Simulation summary

low-density a-InGaZnO4 model with ρ = 5.24 g·cm⁻³, O atom (of a hydroxyl; neighbours Zn at 2.05 Å (which has 4 O), In at 2.16 Å (5 O); H at 0.962 Å; 0.96 Å from the defect) at interstitial H (charge -1; as a hydroxyl; nearest metals Zn at 2.7 Å, In at 2.8 Å, Ga at 2.8 Å, In at 3.0 Å and Zn at 3.1 Å) by HSE06 ΔSCF on r2SCAN geometries (remark: a learned potential made the glass; metals trap two of the electrons, and in HSE06 such forms are almost never as stable as charge +1; includes a lasting rearrangement of the glass; without the cell's charged background, about 0.2 eV higher per unit of positive charge) => core-level O 1s binding-energy shift (relative to its element's mean in the defect-free film) 1.22 eV